DFT results

Co7(TeO3)4Br6 (space group C2/c)
functional: r2SCAN+U
closest Te–O contact distance: 1.86 Å
closest Co–O contact distance: 1.96 Å
closest Co–Br contact distance: 2.55 Å

PtCuY2Ba2O8 (space group Pnma)
functional: r2SCAN+U
closest Cu–O contact distance: 1.97 Å
closest Pt–O contact distance: 2.01 Å
closest Y–O contact distance: 2.24 Å
closest Ba–O contact distance: 2.63 Å

Zr3Hf2Mg (space group P4/mmm)
functional: DFT-r2SCAN
closest Hf–Zr contact distance: 3.12 Å
NN Mg–Mg separation: 3.15 Å
NN Zr–Zr separation: 3.15 Å

Cs3Sm3PuS8 (space group R-3m)
functional: r2SCAN+rVV10
closest Pu–S contact distance: 2.71 Å
closest Sm–S contact distance: 2.80 Å
closest Cs–S contact distance: 3.49 Å

C5H12N2S (space group C2/c)
functional: r2SCAN+rVV10
closest C–H contact distance: 1.09 Å
closest C–N contact distance: 1.36 Å
closest C–S contact distance: 1.69 Å

CuPd3Te6 (space group R3)
functional: DFT-r2SCAN
closest Cu–Te contact distance: 2.66 Å
closest Pd–Te contact distance: 2.71 Å

LuKGeSe3 (space group P21/m)
functional: r2SCAN+rVV10
closest Ge–Se contact distance: 2.45 Å
closest Lu–Se contact distance: 2.76 Å
closest K–Se contact distance: 3.26 Å

Rh2TiP12 (space group C2/c)
functional: DFT-r2SCAN
NN P–P separation: 2.18 Å
closest Rh–P contact distance: 2.35 Å
closest Ti–P contact distance: 2.59 Å

HgPb2O2F2 (space group C2/m)
functional: DFT-r2SCAN
closest Hg–O contact distance: 2.01 Å
closest Pb–F contact distance: 2.32 Å

Fe5Ni (space group Cmmm)
functional: DFT-r2SCAN
NN Fe–Fe separation: 2.47 Å
closest Fe–Ni contact distance: 2.47 Å

PtPdHfMg (space group F-43m)
functional: DFT-r2SCAN
closest Hf–Pd contact distance: 2.80 Å
closest Mg–Pd contact distance: 2.80 Å
closest Mg–Pt contact distance: 2.80 Å

CuNiZr2 (space group Pm)
functional: DFT-r2SCAN
closest Ni–Cu contact distance: 2.58 Å
closest Zr–Ni contact distance: 2.67 Å
closest Zr–Cu contact distance: 2.68 Å

Al6Fe10B (space group P-31m)
functional: DFT-r2SCAN
closest Fe–B contact distance: 2.08 Å
NN Fe–Fe separation: 2.37 Å
closest Fe–Al contact distance: 2.46 Å

AlPd6W (space group P4/mmm)
functional: DFT-r2SCAN
NN Pd–Pd separation: 2.73 Å
closest W–Pd contact distance: 2.73 Å
closest Pd–Al contact distance: 2.74 Å

Pd6BiSe (space group R-3m)
functional: DFT-r2SCAN
closest Pd–Se contact distance: 2.56 Å
NN Pd–Pd separation: 2.70 Å
closest Pd–Bi contact distance: 2.86 Å

Co2SrGeAs (space group I4mm)
functional: DFT-r2SCAN
closest Co–As contact distance: 2.33 Å
closest Co–Ge contact distance: 2.33 Å
closest Sr–As contact distance: 3.25 Å